DFT results

[r2SCAN] RbNi5As3 in Cmcm: density ρ = 7.25 g/cm^3, energy above the lowest-energy combination of other phases = 49 meV atom⁻¹, cohesive energy = 3.94 eV atom⁻¹, electronic density of states at the Fermi level N(EF) = 0.59 per eV per atom
[r2SCAN] Bi8CuIn3Nb4O28 in P1: density ρ = 7.69 g/cm^3, energy above the lowest-energy combination of other phases = 23 meV atom⁻¹, cohesive energy = 4.94 eV atom⁻¹
[r2SCAN] Cd1 Mg2 Te3 in Cc, no. 9: density ρ = 4.39 g/cm^3, energy above the lowest-energy combination of other phases = 2 meV atom⁻¹, cohesive energy = 2.78 eV atom⁻¹
[r2SCAN0] Ba16 O15 Sb1 in Fmmm, no. 69: density ρ = 5.91 g/cm^3, energy above the lowest-energy combination of other phases = 141 meV atom⁻¹
[r2SCAN] olivine-type beryllium aluminium oxide: density ρ = 3.71 g/cm^3, energy above the lowest-energy combination of other phases = -17 meV atom⁻¹, cohesive energy = 6.42 eV atom⁻¹; vs observed: density = 3.65 g/cm³ (orthorhombic, 298 K)
[r2SCAN] As2 Cu1 Ga3 Se2 in P-4m2, no. 115: density ρ = 5.40 g/cm^3, energy above the lowest-energy combination of other phases = 9 meV atom⁻¹, cohesive energy = 3.41 eV atom⁻¹
[r2SCAN+rVV10] calcium metastannate in Cmcm, no. 63: density ρ = 5.69 g/cm^3, energy above the lowest-energy combination of other phases = 29 meV atom⁻¹, cohesive energy = 5.37 eV atom⁻¹; vs observed: CaSnO3 (perovskite type, Pnma): density = 5.572 g/cm³ (X-ray cell volume)
[r2SCAN] La2Rh4SnSb3 in P4mm: density ρ = 8.90 g/cm^3, energy above the lowest-energy combination of other phases = 30 meV atom⁻¹, cohesive energy = 4.95 eV atom⁻¹, electronic density of states at the Fermi level N(EF) = 0.57 per eV per atom
[r2SCAN] Cr2O3 in R-3c: density ρ = 5.24 g/cm^3, energy above the lowest-energy combination of other phases = -154 meV atom⁻¹, cohesive energy = 5.53 eV atom⁻¹; vs observed: density = 5.22 g/cm³ (296 K, bulk), cohesive energy = 5.5294 eV per atom (hexagonal, 0 K)
[r2SCAN] Hf1 La1 Pt1 in I4/mmm, no. 139: density ρ = 11.28 g/cm^3, energy above the lowest-energy combination of other phases = 110 meV atom⁻¹, cohesive energy = 6.14 eV atom⁻¹, electronic density of states at the Fermi level N(EF) = 0.76 per eV per atom
[r2SCAN+rVV10] Au7Zn in C2/m: density ρ = 17.82 g/cm^3, energy above the lowest-energy combination of other phases = 12 meV atom⁻¹, cohesive energy = 3.61 eV atom⁻¹, electronic density of states at the Fermi level N(EF) = 0.28 per eV per atom
[r2SCAN] B2 Cr1 Mn1 in Amm2, no. 38: density ρ = 6.37 g/cm^3, energy above the lowest-energy combination of other phases = 11 meV atom⁻¹, cohesive energy = 5.21 eV atom⁻¹, electronic density of states at the Fermi level N(EF) = 0.30 per eV per atom
[r2SCAN+rVV10] Ag1 Cs2 F12 In3 in R-3m, no. 166: density ρ = 4.81 g/cm^3, energy above the lowest-energy combination of other phases = 42 meV atom⁻¹, cohesive energy = 4.00 eV atom⁻¹
[r2SCAN+rVV10] Cu2 Ge1 Hg1 Se1 Te3 in Cm, no. 8: density ρ = 6.68 g/cm^3, energy above the lowest-energy combination of other phases = 14 meV atom⁻¹, cohesive energy = 3.07 eV atom⁻¹
[r2SCAN] Ga1 Ge5 Hf1 Mn6 in P-6m2, no. 187: density ρ = 8.52 g/cm^3, energy above the lowest-energy combination of other phases = 28 meV atom⁻¹, cohesive energy = 3.94 eV atom⁻¹, electronic density of states at the Fermi level N(EF) = 0.22 per eV per atom
[r2SCAN] Co13 Pt3 in P-6m2, no. 187: density ρ = 11.95 g/cm^3, energy above the lowest-energy combination of other phases = 40 meV atom⁻¹, cohesive energy = 4.95 eV atom⁻¹, electronic density of states at the Fermi level N(EF) = 0.82 per eV per atom
[r2SCAN+rVV10] Mg2 O5 Te1 in C2/c, no. 15: density ρ = 4.84 g/cm^3, energy above the lowest-energy combination of other phases = 11 meV atom⁻¹, cohesive energy = 4.72 eV atom⁻¹
[r2SCAN] Ba2 Ge1 Se4 in P21/m, no. 11: density ρ = 4.98 g/cm^3, energy above the lowest-energy combination of other phases = -42 meV atom⁻¹, cohesive energy = 4.18 eV atom⁻¹
[r2SCAN+rVV10] Bi1 Sc1 Se3 in P21/m, no. 11: density ρ = 5.96 g/cm^3, energy above the lowest-energy combination of other phases = 35 meV atom⁻¹, cohesive energy = 4.13 eV atom⁻¹
[r2SCANh] C16 O48 Si1 Ti7 in P-1, no. 2: density ρ = 2.73 g/cm^3
[r2SCAN+rVV10] AlSbTe in Pnma: density ρ = 4.95 g/cm^3, energy above the lowest-energy combination of other phases = 30 meV atom⁻¹, cohesive energy = 3.33 eV atom⁻¹
[r2SCAN+rVV10] Al1 Co4 Fe1 in C2/m, no. 12: density ρ = 7.79 g/cm^3, energy above the lowest-energy combination of other phases = 60 meV atom⁻¹, cohesive energy = 4.97 eV atom⁻¹, electronic density of states at the Fermi level N(EF) = 0.73 per eV per atom
[r2SCAN+rVV10] In1 S3 Sb1 in Pnma, no. 62: density ρ = 4.67 g/cm^3, energy above the lowest-energy combination of other phases = -11 meV atom⁻¹, cohesive energy = 3.49 eV atom⁻¹
[r2SCAN] CrIr2Zn in P4/mmm: density ρ = 15.33 g/cm^3, energy above the lowest-energy combination of other phases = 20 meV atom⁻¹, cohesive energy = 5.06 eV atom⁻¹, electronic density of states at the Fermi level N(EF) = 0.58 per eV per atom